DFT results

| crystal | symmetry | system | method | remark | result |
|---|---|---|---|---|---|
| CsLaTe2 | R3m | - | r2SCAN | - | theoretical minimum direct energy gap 2.494 eV |
| SrScCuTe3 | P21/m | - | HSE06 | - | theoretical minimum direct energy gap 0.934 eV |
| Sc2CuGa2 | P4/mbm | (100) surface, 9.7 Å film | r2SCAN | - | DOS near E_F (about ±0.2 eV) 0.720 states/eV per atom |
| ZrVS4 | Pc | - | SevenNet-l3i5 (machine-learned potential) | doubtful: it relaxed to a cell whose proportions differ from the given one's by over 8% | atomic volume 18.2 Å³ per atom |
| In3Se3S | R-3m | - | r2SCAN | - | v_t (polycrystal) 1.433 km/s; Debye temperature Θ_D from the average sound velocity 161.6 K |
| HfCuSi2 | P4/nmm | (100) surface, 5.5 Å film | r2SCAN-L | doubtful: it includes the strain energy of another functional's geometry | surface energy per unit area 1.98 J m⁻² |
| MgPd9Cu2 | P4/mmm | neutral Mg_Pd defect (site 1 of 4), 48-atom supercell, referenced to the pure elements | PET-MAD-S 1.6 (machine-learned potential) | - | defect formation enthalpy ΔH_f -0.88 eV |
| Ta4IrCo | P4/mcc | - | PBEsol | without LO-TO splitting | highest-frequency Γ mode without LO–TO splitting 311 cm-1 |
| Mg3La3PdAu2 | P-62m | (10-10) surface, 6.7 Å slab | r2SCAN+SOC | doubtful: it includes the strain energy of another functional's geometry | surface energy per unit area 1.07 J m⁻² |
| TaMoCo5Pt | P1 | - | PBEsol | - | lattice parameter along the a axis 6.608 Å; unit cell dimension b 6.612 Å; c-axis lattice parameter 6.683 Å; theoretical density 13.21 g/cm3; average nearest-neighbour interatomic distance 2.484 Å; average distance from Ta to its 12 nearest neighbors 2.600 Å |
| gold | Im-3m | (311) surface, 12.2 Å slab | OFR2 | - | DOS near E_F (about ±0.2 eV) 0.279 states/eV per atom |
| Nb2VCN2 | P3m1 | - | HSEsol | - | DOS near E_F (about ±0.4 eV) 0.310 states/eV per atom |